{"formula": "Si–Ge bond cleavage in Si(GeH3)(OH)2-GeH3 (SiGe cluster model) by HF with HCl in aqueous solution", "case": "with 3 extra water molecules treated explicitly, 1 mol L⁻¹ preassembled etchant, via an associative pathway", "xc": "B3LYP-D4/C-PCM", "remark": "this method missed its lab check; ωB97M-V's barriers for Ge and SiGe are far above those from measured etch rates", "Gibbs energy rise at 25 °C (between the two points that set ωB97M-V's barrier) [kJ/mol]": 78.1}